First-principles data

formula, space group, functional, formation energy from the elements [eV/atom]
Rb₁₆MnFe₁₅F₄₈, "Fmmm, no. 69", r²SCAN+U, -2.8
ZnBeS₂, "R3m, no. 160", DFT (r2SCAN), -1.1
Cu₇Ge, "Fm-3m, no. 225", DFT-PBEsol, 0.0
Ra₃In₄O₉, "R-3m, no. 166", DFT (r2SCAN), -2.2